Computed values

an O vacancy with added H near the interface of SiO2 on relaxed Si0.25Ge0.75(001) (0.0 Å into the amorphous SiO2 from interface 1) was studied in DFT-r2SCAN (remark: one site in one model; a metastable level in HSE06; the same calculation in HSE06 missed its lab check), where its thermodynamic charge-state transition energy (+1/0) from the valence band top of Si₀.₂₅Ge₀.₇₅ equals 0.32 eV.